DFT results

formula & symmetry & case & method & calculated electronic band gap [eV] \\
\hline
monoclinic Bi$_{2}$Cl$_{2}$MoO$_{5}$ & C2/m, monoclinic & - & r2SCAN+D4 & 2.51 \\
tetragonal Al$_{3}$As$_{6}$Ba$_{2}$K$_{2}$Li$_{3}$ & P$\bar{4}$m2, tetragonal & - & DFT-HSE06 & 1.23 \\
Yb4ZrN4 & R-3m & - & DFT-r2SCAN & 0.00 \\
monoclinic BiCa$_{2}$O$_{6}$Sc & P2$_{1}$/c, monoclinic & - & DFT-HSE06 & 3.73 \\
orthorhombic Hg$_{2}$MgS$_{3}$ & Imm2, orthorhombic & - & DFT-HSE06 & 1.54 \\
orthorhombic Mg$_{2}$STe & Pna2$_{1}$, orthorhombic & - & DFT-HSE06 & 3.66 \\
monoclinic Be$_{8}$PdTe$_{32}$Zn$_{23}$ & C2, monoclinic & - & HSEsol & 0.76 \\
Li2CdGeO4 & Pmn21 & - & DFT-HSE06 & 4.22 \\
monoclinic Gd$_{8}$O$_{13}$Pb & P2$_{1}$/m, monoclinic & - & DFT-HSE06 & 3.45 \\
monoclinic Ag$_{24}$Ca$_{7}$F$_{48}$Li & Cm, monoclinic & - & DFT-HSE06 & 0.53 \\
β-yttrium fluorosulfide & - & - & DFT-HSE06 & 3.57 \\
orthorhombic BeO$_{4}$Y$_{2}$ & Pnma, orthorhombic & - & DFT-HSE06 & 5.76 \\
Zn3O2(CO3) & P-62m & no spin & r2SCAN+rVV10 & 2.33 \\
H-LaBO3 & P21/m & - & DFT-HSE06 & 6.24 \\
monoclinic F$_{16}$Ge$_{2}$HfMoO$_{2}$Te$_{3}$ & C2, monoclinic & - & r2SCAN+rVV10 & 2.25 \\
monoclinic Ag$_{7}$F$_{48}$FeSrV$_{7}$ & Cm, monoclinic & - & r2SCANh & 0.36 \\
rhombohedral ScTe$_{4}$Zn$_{2}$ & R$\bar{3}$m, rhombohedral & - & r2SCAN+rVV10 & 0.00 \\
monoclinic FeMo$_{20}$Si$_{42}$ & P2, monoclinic & - & DFT-HSE06 & 0.18 \\
cubic Au$_{3}$NaTe$_{4}$Ti & P$\bar{4}$3m, cubic & - & r2SCAN+rVV10 & 0.94 \\
monoclinic BiCeMg$_{2}$Mo$_{6}$O$_{24}$ & P2$_{1}$, monoclinic & - & DFT-HSE06 & 0.91 \\
tetragonal CuO$_{5}$STh$_{2}$Y & P4/nmm, tetragonal & - & DFT-HSE06 & 2.71 \\
Co23B6 & Fm-3m & - & DFT-r2SCAN & 0.00 \\
orthorhombic P$_{3}$RbSi$_{5}$ & Pmmn, orthorhombic & - & r2SCAN+rVV10 & 0.50 \\
MgCd2Se2S & Cmc21 & - & DD-RSH-CAM with spin-orbit coupling & 3.03 \\